1. 4H-SiC [P63mc], Ti on Si's site next to interstitial C, 4H polytype, charge +1, spin 1/2, on the quasi-cubic site of Si, about Cs symmetry, nucleus: Si with 4 C at 1.86 to 1.93 Å, 4.54 Å from the atom with the most spin: r2SCAN on HSE06 geometries (remark: this charge is never the stable one) net spin on the atom (in its Voronoi cell) 0.021 electrons
2. o-HfO2 [Pca2_1], H–Y complex (H_i–Y_Hf), charge -1, spin 1/2, about C1 symmetry, nucleus: Y with 7 O at 2.19 to 2.36 Å and 1 H at 2.39 Å, part of the defect, 2.39 Å from the atom with the most spin: PBEsol on HSE06 geometries (remark: this charge is never the stable one; the electron may be partly the host's own) net spin on the atom (in its Voronoi cell) -0.002 electrons